rev-vdW-DF2 predicts that the surface reaction Si2Cl6(ads) → SiCl2SiCl3(ads) + Cl(ads) on Ni/Si-terminated NiSi(111) initially covered with PF3 at 2.6 per nm² (1.16 nm² cell) (remark: the saddle is mainly another motion than the bond's breaking) has a Si–Cl distance in the transition state, breaking bond of 2.11 Å, a magnitude of the imaginary frequency at the transition state in the rigid-slab approximation of 89 cm-1, a net Bader charge of the adsorbate at the transition state of -0.15 e and a ZPVE correction to the forward barrier height of -0.01 eV.